YLaH4 in P4/nmm, tetragonal by the RPA on a reaction (on r²SCAN's orbitals) => energy required to liberate one H2 molecule at the RPA level 1.90 eV per molecule
KAlH4 in Pnma by the RPA on a reaction (on r²SCAN's orbitals) => energy required to liberate one H2 molecule at the RPA level 0.70 eV per molecule